When YSnVS5 (P21/m) is calculated with r2SCAN+rVV10, the maximum magnetic moment on an individual atom is 1.66 Bohr magnetons and the E(lowest non-FM order) − E(FM) is -37.7 meV per magnetic atom.

When NbCrC2 (R-3m) is calculated with DFT (r2SCAN), the maximum magnetic moment on an individual atom is 2.02 Bohr magnetons, the spontaneous magnetization is 0.00 T, the magnitude of the spin polarization at the Fermi level is 0.00 % and the E(lowest non-FM order) − E(FM) is -15 meV per magnetic atom.

We ran DFT (PBEsol) on HfPtGe (Pnma, No. 62) and found that its heat of formation is -0.96 eV per atom.

We ran r2SCAN+U on AlMo3O6 (R-3) and found that its shear modulus is 82 GPa and its modulus of elasticity is 218 GPa.